Calculated properties

AM05 run on tetragonal Ni₅Co₄Fe₄ (space group I4/m), neutral Ni vacancy (VNi) (next to 4 Fe and 8 Ni), 26 atoms/cell finished: near-Fermi-level density of states (DOS, window half-width ≈ 0.4 eV) = 0.985 states/eV per atom, spin polarization around the Fermi energy = -59.52 %, total spin magnetic moment of the cell = 40.73 Bohr magnetons, maximum local spin moment = 2.795 Bohr magnetons
optB88-vdW run on tetragonal Nb₃B₂ (space group P4/mbm), substitutional Mn impurity at the Nb site (MnNb) (12-fold site), 8.33% Mn-doped finished: near-Fermi-level density of states (DOS, window half-width ≈ 0.4 eV) = 0.376 states/eV per atom
DFT (LDA) run on CrSb3S8 (space group R-3m) finished: near-Fermi-level density of states (DOS, window half-width ≈ 0.4 eV) = 0.428 states/eV per atom
r2SCAN+SOC run on tetragonal Nb₃Si₂ (space group P4/mbm), substitutional Bi impurity at the Si site (BiSi), 1 out of 12 finished: near-Fermi-level density of states (DOS, window half-width ≈ 0.4 eV) = 0.556 states/eV per atom
MGGAC run on tetragonal Al₄PtRh₃ (space group P4/mmm), neutral Pt vacancy (VPt), 32 atoms/cell finished: near-Fermi-level density of states (DOS, window half-width ≈ 0.4 eV) = 0.293 states/eV per atom
r2SCAN+SOC run on Nb finished: near-Fermi-level density of states (DOS, window half-width ≈ 0.4 eV) = 1.411 states/eV per atom
AM05 run on monoclinic Ti₄CuFeSi₄ (space group Cm) finished: near-Fermi-level density of states (DOS, window half-width ≈ 0.4 eV) = 0.687 states/eV per atom
DFT-HSE06 run on BaPd5Ga2 (space group Immm) finished: near-Fermi-level density of states (DOS, window half-width ≈ 0.4 eV) = 0.245 states/eV per atom
DFT-r2SCAN run on orthorhombic AlGaTa₄C₂ (space group Amm2) finished: near-Fermi-level density of states (DOS, window half-width ≈ 0.4 eV) = 0.319 states/eV per atom
DFT-PBEsol run on rhombohedral SnSi₃C (space group R3m), neutral Si vacancy (VSi) (site 6 of 6), 40 atoms/cell finished: near-Fermi-level density of states (DOS, window half-width ≈ 0.4 eV) = 0.151 states/eV per atom
DFT-r2SCAN run on tetragonal Au₂RhY (space group P4/mmm) finished: near-Fermi-level density of states (DOS, window half-width ≈ 0.4 eV) = 0.178 states/eV per atom
rev-vdW-DF2 run on monoclinic VTa₂TiSi₈ (space group C2) finished: near-Fermi-level density of states (DOS, window half-width ≈ 0.4 eV) = 0.462 states/eV per atom
DFT-r2SCAN run on trigonal GaPtSc (space group P31m), substitutional Hg impurity at the Ga site (HgGa), 1 out of 9 finished: near-Fermi-level density of states (DOS, window half-width ≈ 0.4 eV) = 0.558 states/eV per atom
DFT-HSE06 run on tetragonal AuZr (space group P4/nmm), substitutional Pd impurity at the Au site (PdAu), 1 out of 16 finished: near-Fermi-level density of states (DOS, window half-width ≈ 0.4 eV) = 0.430 states/eV per atom
rSCAN run on cubic Au₃In (space group Fm3̄m) finished: near-Fermi-level density of states (DOS, window half-width ≈ 0.4 eV) = 0.269 states/eV per atom
r2SCAN+SOC run on trigonal Ga₆Y₂La (space group P3̄1m), substitutional Ge impurity at the Ga site (GeGa), 1 out of 18 finished: near-Fermi-level density of states (DOS, window half-width ≈ 0.4 eV) = 0.374 states/eV per atom